crystal; space group; method; result
Sc2GeTe; #166; Boltzmann equation in r2SCAN; "r2SCAN BTE coherent share of κ_lat at 300 K 0.98 %; average phonon linewidth-to-frequency ratio at 300 K from the Boltzmann transport equation with r2SCAN 0.83 %"
CaPtO3; Cmcm; Boltzmann equation in r2SCAN; "r2SCAN BTE coherent share of κ_lat at 300 K 0.72 %; anisotropy factor κ_lat(max)/κ_lat(min) at T = 300 K from the BTE with the r2SCAN meta-GGA 3.82; lowest directional κL at 300 K (r2SCAN, phonon BTE) 12.19 W/m·K; average phonon linewidth-to-frequency ratio at 300 K from the Boltzmann transport equation with r2SCAN 0.72 %; κl,avg at T = 300 K (r²SCAN) 27.0 W/m·K"
BeSiSbP; #9; Boltzmann equation in r2SCAN; "r2SCAN BTE coherent share of κ_lat at 300 K 0.00 %; κL,max/κL,min (r2SCAN, 300 K) 1.11; smallest principal value of the lattice thermal conductivity tensor at 300 K calculated with the r²SCAN functional 45.62 W/m·K; mode-averaged phonon linewidth normalized by frequency at 300 K with the r2SCAN meta-GGA 0.3 %; isotropic average of the lattice thermal conductivity tensor at 300 K (Boltzmann transport, r2SCAN meta-GGA) 47.51 W/m·K"
BaCu2GeS4; #152; Boltzmann equation in r2SCAN; "r2SCAN BTE coherent share of κ_lat at 300 K 10.55 %; anisotropy factor κ_lat(max)/κ_lat(min) at T = 300 K from the BTE with the r2SCAN meta-GGA 1.05; lowest directional κL at 300 K (r2SCAN, phonon BTE) 1.76 W/m·K; average phonon linewidth-to-frequency ratio at 300 K from the Boltzmann transport equation with r2SCAN 4.59 %; isotropic average of the lattice thermal conductivity tensor at 300 K (Boltzmann transport, r2SCAN meta-GGA) 1.83 W/m·K"
Al2SbP; #122; Boltzmann equation in r2SCAN+rVV10; "r2SCAN BTE coherent share of κ_lat at 300 K 0.45 %; r2SCAN+rVV10 anisotropy ratio (max/min) of the lattice thermal conductivity at 300 K 1.08; minimum over directions of the lattice thermal conductivity (LTC) at 300 K using r²SCAN with a dispersion correction 30.23 W/m·K; mean relative phonon linewidth at 300 K (dispersion-corrected r2SCAN) 0.4 %; isotropic average of the lattice thermal conductivity tensor at 300 K (Boltzmann transport, r2SCAN meta-GGA) 31.93 W/m·K"
RbInTe2; #140; Boltzmann equation in r2SCAN+rVV10; "r2SCAN BTE coherent share of κ_lat at 300 K 5.00 %; anisotropy factor κ_lat(max)/κ_lat(min) at T = 300 K from the BTE with the r2SCAN meta-GGA 2.33; lowest directional κL at 300 K (r2SCAN, phonon BTE) 1.01 W/m·K; average phonon linewidth-to-frequency ratio at 300 K from the Boltzmann transport equation with r2SCAN 2.10 %; isotropic average of the lattice thermal conductivity tensor at 300 K (Boltzmann transport, r2SCAN meta-GGA) 1.45 W/m·K"
AlSnO3; #162; Boltzmann equation in r2SCAN; "r2SCAN BTE coherent share of κ_lat at 300 K 1.45 %; κL,max/κL,min (r2SCAN, 300 K) 1.58; smallest principal value of the lattice thermal conductivity tensor at 300 K calculated with the r²SCAN functional 16.01 W/m·K; mode-averaged phonon linewidth normalized by frequency at 300 K with the r2SCAN meta-GGA 1.0 %; isotropic average of the lattice thermal conductivity tensor at 300 K (Boltzmann transport, r2SCAN meta-GGA) 22.20 W/m·K"
CdSnAsP; I212121; Boltzmann equation in r2SCAN; "r2SCAN BTE coherent share of κ_lat at 300 K 0.51 %; anisotropy factor κ_lat(max)/κ_lat(min) at T = 300 K from the BTE with the r2SCAN meta-GGA 1.05; lowest directional κL at 300 K (r2SCAN, phonon BTE) 11.09 W/m·K; average phonon linewidth-to-frequency ratio at 300 K from the Boltzmann transport equation with r2SCAN 1.05 %; κl,avg at T = 300 K (r²SCAN) 11.3 W/m·K"
KLiBaZnF6; #216; Boltzmann equation in r2SCAN; "r2SCAN BTE coherent share of κ_lat at 300 K 26.00 %; anisotropy factor κ_lat(max)/κ_lat(min) at T = 300 K from the BTE with the r2SCAN meta-GGA 1.00; lowest directional κL at 300 K (r2SCAN, phonon BTE) 1.87 W/m·K; average phonon linewidth-to-frequency ratio at 300 K from the Boltzmann transport equation with r2SCAN 6.50 %; κl,avg at T = 300 K (r²SCAN) 1.87 W/m·K"
AcN; #186; Boltzmann equation in r2SCAN; "r2SCAN BTE coherent share of κ_lat at 300 K 0.00 %; anisotropy factor κ_lat(max)/κ_lat(min) at T = 300 K from the BTE with the r2SCAN meta-GGA 1.33; smallest principal value of the lattice thermal conductivity tensor at 300 K calculated with the r²SCAN functional 23.8 W/m·K; average phonon linewidth-to-frequency ratio at 300 K from the Boltzmann transport equation with r2SCAN 0.70 %; isotropic average of the lattice thermal conductivity tensor at 300 K (Boltzmann transport, r2SCAN meta-GGA) 26.40 W/m·K"
ZnSb4O9; #13; Boltzmann equation in r2SCAN; "r2SCAN BTE coherent share of κ_lat at 300 K 12.33 %; κL,max/κL,min (r2SCAN, 300 K) 1.67; smallest principal value of the lattice thermal conductivity tensor at 300 K calculated with the r²SCAN functional 2.69 W/m·K; mode-averaged phonon linewidth normalized by frequency at 300 K with the r2SCAN meta-GGA 2.6 %; isotropic average of the lattice thermal conductivity tensor at 300 K (Boltzmann transport, r2SCAN meta-GGA) 3.49 W/m·K"
RuSn; P213; Boltzmann equation in r2SCAN; "r2SCAN BTE coherent share of κ_lat at 300 K 2.58 %; anisotropy factor κ_lat(max)/κ_lat(min) at T = 300 K from the BTE with the r2SCAN meta-GGA 1.00; lowest directional κL at 300 K (r2SCAN, phonon BTE) 5.02 W/m·K; average phonon linewidth-to-frequency ratio at 300 K from the Boltzmann transport equation with r2SCAN 1.00 %; κl,avg at T = 300 K (r²SCAN) 5 W/m·K"
HgBeTe2; I-42d; Boltzmann equation in r2SCAN; "r2SCAN BTE coherent share of κ_lat at 300 K 5.17 %; anisotropy factor κ_lat(max)/κ_lat(min) at T = 300 K from the BTE with the r2SCAN meta-GGA 1.09; lowest directional κL at 300 K (r2SCAN, phonon BTE) 1.58 W/m·K; average phonon linewidth-to-frequency ratio at 300 K from the Boltzmann transport equation with r2SCAN 2.49 %; isotropic average of the lattice thermal conductivity tensor at 300 K (Boltzmann transport, r2SCAN meta-GGA) 1.68 W/m·K; r²SCAN κl,avg at T = 300 K and grain size d = 20 nm 0.566 W/m·K"
MgAs2O6; #162; Boltzmann equation in r2SCAN; "r2SCAN BTE coherent share of κ_lat at 300 K 1.45 %; anisotropy factor κ_lat(max)/κ_lat(min) at T = 300 K from the BTE with the r2SCAN meta-GGA 2.65; lowest directional κL at 300 K (r2SCAN, phonon BTE) 9.37 W/m·K; average phonon linewidth-to-frequency ratio at 300 K from the Boltzmann transport equation with r2SCAN 0.90 %; κl,avg at T = 300 K (r²SCAN) 19.7 W/m·K"
Cd5TeSe4; #156; Boltzmann equation in r2SCAN+rVV10; "r2SCAN BTE coherent share of κ_lat at 300 K 5.55 %; anisotropy factor κ_lat(max)/κ_lat(min) at T = 300 K from the BTE with the r2SCAN meta-GGA 1.33; lowest directional κL at 300 K (r2SCAN, phonon BTE) 2.50 W/m·K; average phonon linewidth-to-frequency ratio at 300 K from the Boltzmann transport equation with r2SCAN 3.07 %; isotropic average of the lattice thermal conductivity tensor at 300 K (Boltzmann transport, r2SCAN meta-GGA) 3.05 W/m·K"
Cu2CdGeTe2S2; #5; Boltzmann equation in r2SCAN+rVV10; "r2SCAN BTE coherent share of κ_lat at 300 K 2.00 %; anisotropy factor κ_lat(max)/κ_lat(min) at T = 300 K from the BTE with the r2SCAN meta-GGA 1.13; lowest directional κL at 300 K (r2SCAN, phonon BTE) 3.51 W/m·K; average phonon linewidth-to-frequency ratio at 300 K from the Boltzmann transport equation with r2SCAN 2.10 %; isotropic average of the lattice thermal conductivity tensor at 300 K (Boltzmann transport, r2SCAN meta-GGA) 3.79 W/m·K"
Ca2ZnO3; Cmc21; Boltzmann equation in r2SCAN; "r2SCAN BTE coherent share of κ_lat at 300 K 3.22 %; κL,max/κL,min (r2SCAN, 300 K) 2.28; smallest principal value of the lattice thermal conductivity tensor at 300 K calculated with the r²SCAN functional 7.70 W/m·K; mode-averaged phonon linewidth normalized by frequency at 300 K with the r2SCAN meta-GGA 2.1 %; isotropic average of the lattice thermal conductivity tensor at 300 K (Boltzmann transport, r2SCAN meta-GGA) 11.33 W/m·K"
wurtzite-stannite Cu2MnSiS4; -; Boltzmann equation in r2SCAN; "r2SCAN BTE coherent share of κ_lat at 300 K 3.58 %; average phonon linewidth-to-frequency ratio at 300 K from the Boltzmann transport equation with r2SCAN 2.60 %"
Ag2MgSnS4; #111; Boltzmann equation in r2SCAN; "r2SCAN BTE coherent share of κ_lat at 300 K 13.12 %; anisotropy factor κ_lat(max)/κ_lat(min) at T = 300 K from the BTE with the r2SCAN meta-GGA 1.63; lowest directional κL at 300 K (r2SCAN, phonon BTE) 0.75 W/m·K; average phonon linewidth-to-frequency ratio at 300 K from the Boltzmann transport equation with r2SCAN 5.68 %; isotropic average of the lattice thermal conductivity tensor at 300 K (Boltzmann transport, r2SCAN meta-GGA) 1.06 W/m·K; r²SCAN κl,avg at T = 300 K and grain size d = 20 nm 0.719 W/m·K"
Mg3Nb2O8; C2/m; Boltzmann equation in r2SCAN; "r2SCAN BTE coherent share of κ_lat at 300 K 4.16 %; anisotropy factor κ_lat(max)/κ_lat(min) at T = 300 K from the BTE with the r2SCAN meta-GGA 1.21; lowest directional κL at 300 K (r2SCAN, phonon BTE) 9.57 W/m·K; average phonon linewidth-to-frequency ratio at 300 K from the Boltzmann transport equation with r2SCAN 1.53 %; κl,avg at T = 300 K (r²SCAN) 10.7 W/m·K"
Al2GeTe; #122; Boltzmann equation in r2SCAN+rVV10; "r2SCAN BTE coherent share of κ_lat at 300 K 0.65 %; anisotropy factor κ_lat(max)/κ_lat(min) at T = 300 K from the BTE with the r2SCAN meta-GGA 1.09; lowest directional κL at 300 K (r2SCAN, phonon BTE) 21.50 W/m·K; average phonon linewidth-to-frequency ratio at 300 K from the Boltzmann transport equation with r2SCAN 0.72 %; average lattice thermal conductivity at 300 K (r2SCAN+rVV10) 22.8 W/m·K"
Rb2Mn3Te4; #72; Boltzmann equation in r2SCAN; "r2SCAN BTE coherent share of κ_lat at 300 K 13.78 %; average phonon linewidth-to-frequency ratio at 300 K from the Boltzmann transport equation with r2SCAN 2.38 %"
wurtzite-derived Mg2PN3; -; Boltzmann equation in r2SCAN; "r2SCAN BTE coherent share of κ_lat at 300 K 1.46 %; anisotropy factor κ_lat(max)/κ_lat(min) at T = 300 K from the BTE with the r2SCAN meta-GGA 1.40; lowest directional κL at 300 K (r2SCAN, phonon BTE) 22.60 W/m·K; average phonon linewidth-to-frequency ratio at 300 K from the Boltzmann transport equation with r2SCAN 0.92 %; κl,avg at T = 300 K (r²SCAN) 27.63 W/m·K"
Sr2CaP2; #36; Boltzmann equation in r2SCAN+rVV10; "r2SCAN BTE coherent share of κ_lat at 300 K 8.00 %; anisotropy factor κ_lat(max)/κ_lat(min) at T = 300 K from the BTE with the r2SCAN meta-GGA 1.34; lowest directional κL at 300 K (r2SCAN, phonon BTE) 1.74 W/m·K; average phonon linewidth-to-frequency ratio at 300 K from the Boltzmann transport equation with r2SCAN 2.30 %; average lattice thermal conductivity at 300 K (r2SCAN+rVV10) 1.96 W/m·K"